First-principles data

We ran r2SCAN meta-GGA on keatite (SiO2) in P43212 and found that its calculated largest gap near E_F is 6.360 eV and its calculated occupied-unoccupied gap is 6.360 eV. In the lab, SiO2 (amorphous) shows a band gap of 8.9 eV (approximate).
When silicon replacing nitrogen (SiN) (site 1 of 7) in gallium aluminum nitride (Ga6AlN7) in R3m (4.76% Si substitution) is calculated with HSE12 (remark: doubtful: a missing or small moment may come from starting with too little spin, or none), the calculated largest gap near E_F is 1.495 eV.
We ran HSE06 hybrid DFT on bismuth replacing germanium (BiGe) in pyrite-type GeN2 (site fraction 1/8) and found that its calculated largest gap near E_F is 1.404 eV and its calculated occupied-unoccupied gap is 0.000 eV.
When phosphorus replacing germanium (PGe) in GeSi5 in C2 (site fraction 1/8) is calculated with HSE06 hybrid DFT, the calculated largest gap near E_F is 0.938 eV and the calculated occupied-unoccupied gap is 0.000 eV.